Simulation summary

At the r2SCAN+rVV10 level, Y7C2Bi3 (space group Cmmm, orthorhombic) shows a number of 4d electrons per yttrium atom in filled states of 2.1, a number of 2p electrons per carbon atom in filled states of 3.3, a mean energy of the filled carbon 2p states measured from the Fermi level of -2.66 eV, a number of 6s electrons per bismuth atom in filled states of 1.6, a mean energy of the filled bismuth 6s states measured from the Fermi level of -11.57 eV and a number of 6p electrons per bismuth atom in filled states of 3.7.
According to r2SCAN meta-GGA, OsLuB2 (space group Pnma, orthorhombic) has a number of 5d electrons per lutetium atom in filled states of 2.2, a mean energy of the filled lutetium 5d states measured from the Fermi level of -3.42 eV, a number of 4f electrons per lutetium atom in filled states of 14, a mean energy of the filled lutetium 4f states measured from the Fermi level of -4.20 eV, a number of 5d electrons per osmium atom in filled states of 6.7 and a mean energy of the filled osmium 5d states measured from the Fermi level of -3.41 eV.
At the r2SCAN meta-GGA level, Rh3Fe2CuS8 (space group R3m, rhombohedral) shows a number of 3p electrons per sulfur atom in filled states of 4.6 and a S 3p-band center vs. VBM (occupied states) of -3.97 eV.
According to r2SCAN meta-GGA, LaZn11 (space group I41/amd) has a number of 5d electrons per lanthanum atom in filled states of 3.3, a mean energy of the filled lanthanum 5d states measured from the Fermi level of -2.51 eV, a number of 4f electrons per lanthanum atom in filled states of 0.2, a mean energy of the filled lanthanum 4f states measured from the Fermi level of -1.73 eV, a number of 3d electrons per zinc atom in filled states of 10 and a mean energy of the filled zinc 3d states measured from the Fermi level of -7.97 eV.
According to r2SCAN+rVV10, Bi2Sr2Ba2Se (space group I4/mmm, tetragonal) has a number of 5p electrons per barium atom in filled states of 6.0, a Ba 5p-band center vs. VBM (occupied states) of -14.15 eV, a number of 6s electrons per bismuth atom in filled states of 1.9, a Bi 6s-band center vs. VBM (occupied states) of -9.54 eV, a number of 6p electrons per bismuth atom in filled states of 4.9 and a Bi 6p-band center vs. VBM (occupied states) of -1.00 eV.
According to r2SCAN meta-GGA, Gd4GeO8 (space group Pnma, orthorhombic) has a number of 5d electrons per gadolinium atom in filled states of 1.2, a Gd 5d-band center vs. VBM (occupied states) of -2.49 eV, a number of 4f electrons per gadolinium atom in filled states of 7.1, a Gd 4f-band center vs. VBM (occupied states) of -2.30 eV, a number of 4s electrons per germanium atom in filled states of 0.5 and a Ge 4s-band center vs. VBM (occupied states) of -7.14 eV.
At the r2SCAN+rVV10 level, ZnNiSrBa (space group R3m, rhombohedral) shows a number of 5p electrons per barium atom in filled states of 6.0, a mean energy of the filled barium 5p states measured from the Fermi level of -14.21 eV, a number of 3d electrons per nickel atom in filled states of 9.2, a mean energy of the filled nickel 3d states measured from the Fermi level of -1.53 eV, a number of 3d electrons per zinc atom in filled states of 10 and a mean energy of the filled zinc 3d states measured from the Fermi level of -7.43 eV.
At the r2SCAN meta-GGA level, GaPt5Pd2 (space group Pbam, orthorhombic) shows a number of 4d electrons per palladium atom in filled states of 9.2, a mean energy of the filled palladium 4d states measured from the Fermi level of -2.96 eV, a number of 5d electrons per platinum atom in filled states of 9.0, a mean energy of the filled platinum 5d states measured from the Fermi level of -3.20 eV, a number of 4s electrons per gallium atom in filled states of 1.2 and a mean energy of the filled gallium 4s states measured from the Fermi level of -7.42 eV.
According to r2SCAN meta-GGA, Mn2LaC3 (space group Cmcm, orthorhombic) has a number of 5d electrons per lanthanum atom in filled states of 1.8, a mean energy of the filled lanthanum 5d states measured from the Fermi level of -3.35 eV, a number of 4f electrons per lanthanum atom in filled states of 0.2, a mean energy of the filled lanthanum 4f states measured from the Fermi level of -2.24 eV, a number of 3d electrons per manganese atom in filled states of 5.7 and a mean energy of the filled manganese 3d states measured from the Fermi level of -2.80 eV.
According to r2SCAN meta-GGA, La5GaSn2 (space group I4/mcm) has a number of 5d electrons per lanthanum atom in filled states of 2.1, a mean energy of the filled lanthanum 5d states measured from the Fermi level of -1.44 eV, a number of 4f electrons per lanthanum atom in filled states of 0.1, a mean energy of the filled lanthanum 4f states measured from the Fermi level of -1.02 eV, a number of 4s electrons per gallium atom in filled states of 1.2 and a mean energy of the filled gallium 4s states measured from the Fermi level of -5.62 eV.
At the r2SCAN meta-GGA level, orthorhombic Sr2Si shows a number of 3p electrons per silicon atom in filled states of 4.4 and a Si 3p-band center vs. VBM (occupied states) of -0.84 eV.
At the r2SCAN meta-GGA level, SnIn8La2 (space group P4/mmm, tetragonal) shows a number of 5p electrons per indium atom in filled states of 1.8, a mean energy of the filled indium 5p states measured from the Fermi level of -2.72 eV, a number of 5s electrons per tin atom in filled states of 1.5, a mean energy of the filled tin 5s states measured from the Fermi level of -6.68 eV, a number of 5p electrons per tin atom in filled states of 2.4 and a mean energy of the filled tin 5p states measured from the Fermi level of -3.13 eV.